Simulation summary

With r2SCAN on r2SCAN+rVV10 geometries, we obtain for an unsupported 8-cation-layer HfO2 (112) slab cleaved from the tetragonal P42/nmc phase (indices based on a 3.6 × 3.6 × 5.2 Å unit cell, bare surfaces) (remark: not checked against measurements) a bulk energy difference ΔE, parent phase minus monoclinic (P21/c) phase of 147.5 meV per cation.
With PBEsol on r2SCAN+rVV10 geometries, we obtain for a free-standing (111) slab of polar orthorhombic (Pca21) Hf0.5Zr0.5O2 with 5 cation layers ([001] polar axis, layer-by-layer Hf/Zr ordering, peroxide-type O adsorption on both faces (1 added O per face per 45 Å²)) (remark: not checked against measurements) a bulk energy difference ΔE, parent phase minus monoclinic (P21/c) phase of 55.2 meV per cation and a vacuum level of the positively polarized surface relative to the negatively polarized surface of -1.72 eV.
With LDA on r2SCAN+rVV10 geometries, we obtain for a free-standing cubic (P-43m) ZrO2(111) slab with 5 cation layers (NH-for-O exchange at a coverage of 2 per 45 Å² on each surface) (remark: not checked against measurements) a bulk energy difference ΔE, parent phase minus monoclinic (P21/c) phase of 65.1 meV per cation.